Calculated properties

formula, symmetry, functional, formation energy [eV per atom]
In3AsSe3, R3m, r2SCAN+rVV10, -0.58